Computed values

* Ca$_{2}$Zn$_{4}$Al$_{3}$Sn (C222, No. 21): MACE-MPA-0 (machine-learned potential) volume 20.3 Å³ per atom